DFT results

Task: estimate the rev-vdW-DF2 result for substitutional Ir at a site 4.3 Å below the Rh(111) surface.
Answer: z(Ir) − z(top atoms of clean surface) -4.33 Å, displacement Δr of Ir from its nominal lattice site 0.00 Å, nearest-neighbor Ir–Rh distance 2.68 Å, net Bader charge of Ir -0.12 e and maximal displacement magnitude among host atoms 0.01 Å